DFT results

Task: estimate the revPBE+D3 result for La2Ti2O7 [P21].
Answer: formation energy from the elements -3.3 eV atom⁻¹

Experimentally, In2Te3 (β, F-43m) has a formation enthalpy of -199 kJ/mol.
Task: estimate the rev-vdW-DF2 result for In2Te3 [Imm2, #44].
Answer: formation energy from the elements -0.3 eV atom⁻¹

Task: estimate the r²SCAN0 result for YAu3 [Pmmn, #59].
Answer: formation energy from the elements -0.7 eV atom⁻¹

Q: What does r²SCAN0 give for Sb5O7I [P21/c, #14]?
A: The formation energy from the elements is -1.3 eV atom⁻¹.

Q: What does r²SCAN give for Ag2PdO2 [Immm, #71]?
A: The formation energy from the elements is -0.3 eV atom⁻¹.

Experimentally, Li3N (P6/mmm) has a formation enthalpy of -165 kJ/mol (298 K).
Q: What does PET-MAD (a learned potential that was trained on r²SCAN), at its own relaxed structure and not DFT's give for alpha-Li3N?
A: The formation energy from the elements is -0.4 eV atom⁻¹.

Q: What does B3LYP give for sillenite Bi12TiO20?
A: The formation energy from the elements is -1.4 eV atom⁻¹.

Q: What does rev-vdW-DF2 give for C15 TaCo2 [Fd-3m, #227]?
A: The formation energy from the elements is -0.2 eV atom⁻¹.

Task: estimate the r²SCAN+rVV10 result for Tl2BiP2S7 [C2/c, #15].
Answer: formation energy from the elements -0.5 eV atom⁻¹

Q: What does HSE06+D3 give for Ba4Ge3S9Cl2 [P63]?
A: The formation energy from the elements is -1.6 eV atom⁻¹.

Q: What does PBE give for NdAlGe [I41md, #109]?
A: The formation energy from the elements is -0.7 eV atom⁻¹.

Q: What does B3LYP give for Ni2ZrAl [Fm-3m, #225]?
A: The formation energy from the elements is -0.7 eV atom⁻¹.